Computed values

With DFT-r2SCAN, we obtain for half-Heusler ZrNiSi a formation enthalpy of -0.9 eV atom⁻¹.